Calculated properties

Task: estimate the MACE-MPA-0 (machine-learned potential) result for ZnNiPtHf in F-43m.
Answer: E_form -0.67 eV/atom

Q: What does HSE give for MgCd3Ta2Pd18 in I4mm (remark: doubtful: it includes the strain energy of another functional's geometry)?
A: The E_form is -0.55 eV/atom.

Task: estimate the vdW-DF3-opt2 result for CdNa2SiSe4 in I-42m (remark: doubtful: it includes the strain energy of another functional's geometry).
Answer: E_form -0.79 eV/atom

Q: What does SOGGA give for Sn2Ti2ZrS10 in C2/m (remark: doubtful: it includes the strain energy of another functional's geometry)?
A: The E_form is -0.96 eV/atom.

Q: What does r²SCAN give for RhZrAs in F-43m?
A: The E_form is -1.16 eV/atom.

Task: estimate the GGA-PBEsol result for KReCl4F2 in I4/mmm.
Answer: E_form -1.45 eV/atom

Q: What does SevenNet-l3i5 (machine-learned potential) give for PtPd5ScLaSi in Cm?
A: The E_form is -0.90 eV/atom.

Q: What does SCAN+rVV10 give for La4ZrTi3Si4 in I-42m?
A: The E_form is -0.60 eV/atom.

Q: What does HSE give for titanium diselenide in Pca21?
A: The E_form is -1.04 eV/atom.

Q: What does GAM give for InAg2CuP2O8 in C2/m (remark: doubtful: it includes the strain energy of another functional's geometry)?
A: The E_form is -1.44 eV/atom.

Q: What does r²SCAN give for Pt3PdNb6Ta6 in R3?
A: The E_form is -0.39 eV/atom.

Task: estimate the DFT-LDA result for BiCu2Sc2 in P4/mbm (remark: doubtful: it includes the strain energy of another functional's geometry).
Answer: E_form -0.34 eV/atom

Q: What does BEEF-vdW give for ScYSi3Ge3 in C2/m (remark: doubtful: it includes the strain energy of another functional's geometry)?
A: The E_form is -0.32 eV/atom.

Q: What does rVV10 give for TaZr2Se5Te in Cm?
A: The E_form is -1.01 eV/atom.

Q: What does r²SCAN give for Sn4SbP2 in R-3m?
A: The E_form is 0.04 eV/atom.

Q: What does PET-OMAD-S (machine-learned potential) give for Sr2SnSb2 in P4/mbm?
A: The E_form is -0.77 eV/atom.

Q: What does r²SCAN give for CuAsO4 in C2/c?
A: The E_form is -0.96 eV/atom.

Task: estimate the MS-B86bl result for Sn3In5Au4 in I-42m (remark: doubtful: it includes the strain energy of another functional's geometry).
Answer: E_form -0.27 eV/atom

Q: What does r²SCAN+D3(BJ) give for Mo2NbSe6 in Cm?
A: The E_form is -0.82 eV/atom.

Q: What does PET-OMat-S (machine-learned potential) give for Ni3RuSiGe in Pm?
A: The E_form is -0.38 eV/atom.

Q: What does GGA-PBEsol give for CsK3Mg2Pb2 in Pm?
A: The E_form is -0.13 eV/atom.

Task: estimate the r²SCAN result for Pt2PdSb2 in R-3m.
Answer: E_form -0.42 eV/atom

Q: What does r²SCAN+D3(BJ) give for In3Al2Sb5 in I-4m2?
A: The E_form is -0.21 eV/atom.

Task: estimate the DFT-LDA result for PdHfSi2 in Pmc21 (remark: doubtful: it includes the strain energy of another functional's geometry).
Answer: E_form -0.53 eV/atom

Task: estimate the GGA-PBEsol result for CaSr5O6 in C2/m.
Answer: E_form -2.86 eV/atom

Task: estimate the OFR2 result for ZnGePAs in Cc (remark: doubtful: it includes the strain energy of another functional's geometry).
Answer: E_form -0.21 eV/atom

Task: estimate the r²SCAN result for GaCuU in P63/mmc.
Answer: E_form -0.22 eV/atom

Q: What does SevenNet-l3i5 (machine-learned potential) give for Pt3SO3 in R-3c?
A: The E_form is -0.33 eV/atom.

Q: What does r²SCAN give for Cu12Pt3Ni in Im-3m?
A: The E_form is -0.11 eV/atom.

Task: estimate the DFT-LDA result for HfTiSSe3 in Pm (remark: doubtful: it includes the strain energy of another functional's geometry).
Answer: E_form -1.29 eV/atom

Task: estimate the PET-OMAD-S (machine-learned potential) result for IrKSe2 in R-3m.
Answer: E_form -0.65 eV/atom

Task: estimate the GGA-PBEsol result for SnAuBa in P63/mmc.
Answer: E_form -0.69 eV/atom